Calculated properties

With r2SCAN, we obtain for InCu3Ni2 [P6/mmm] a spectral width of the indefinite-permittivity range of 0.00 eV and an interband ε2 averaged over 800–2500 nm of 32.

Calculations on manganese(III) arsenate (MnAsO4) [Cmmm] with r2SCAN+U yield a first-order pressure coefficient of the electronic gap of -34.9 meV/GPa, a calculated band-gap deformation potential dE_g/d ln V of 4.91 eV, a calculated slope of the minimum direct gap vs. ln(V/V0) of 4.31 eV, a d ln M/d ln V of 0.18 and a bulk modulus B of 140 GPa.

Calculations on Sn2Co3La [P6_3/mmc] with r2SCAN yield a net spin moment of 0.00 μB per atom.

With r2SCAN+rVV10, we obtain for PaTl2KI8 [P2/m] a K 3p PDOS per atom integrated over occupied states of 6.0, a K 3p-band center vs. VBM (occupied states) of -13.27 eV, a Tl 6s PDOS per atom integrated over occupied states of 1.9, a Tl 6s-band center vs. VBM (occupied states) of -4.10 eV, a Tl 6p PDOS per atom integrated over occupied states of 1.0 and a Pa 6d PDOS per atom integrated over occupied states of 2.8.

Calculations on Pd5Ge [C2/m] with r2SCAN yield a shortest Pd–Ge bond length of 2.45 Å.

With r2SCAN, we obtain for the 193Ir Mössbauer spectrum of Rh2IrO6 [P42/mnm] an Ir isomer shift relative to Ir metal of -0.27 mm/s.

With r2SCAN, we obtain for Pd5Mo [Cmmm] a C11 of 277 GPa, a C12 of 162 GPa, a C13 of 160 GPa, a C22 of 272 GPa, a C23 of 157 GPa and a C33 of 281 GPa.

Calculations on Ni7NbAs2 [I4/mmm] with r2SCAN yield an E_f of -0.21 eV atom⁻¹.

Calculations on NiCr3N [P2_1/m] with r2SCAN yield a Cr 3d PDOS at EF (states/eV/Cr atom) of 0.59, a Ni 3d PDOS at EF (states/eV/Ni atom) of 0.62 and a N 2p PDOS at EF (states/eV/N atom) of 0.14.

Calculations on AlV3B4 [Pmmm] with r2SCAN yield an average V Bader charge of 1.03 e, an average Al Bader charge of 1.02 e and an average B Bader charge of -1.03 e.

Calculations on Ni2Se3 [R-3c] with r2SCAN yield a Ni 3d PDOS per atom integrated over occupied states of 8.7, a band center ε_3d − EF of occupied Ni states of -2.45 eV, a Se 4p PDOS per atom integrated over occupied states of 4.4 and a band center ε_4p − EF of occupied Se states of -3.87 eV.

With HSE06, we obtain for C14H9BrO3S [P2_1] a calculated E_gap of 2.75 eV.